Computed values

## ordered Sr0.5Ca0.5H2 (Pmc21, no. 26), (010) surface, 20.8 Å thick layer
SCAN results
conduction band minimum below the vacuum level: 0.79 eV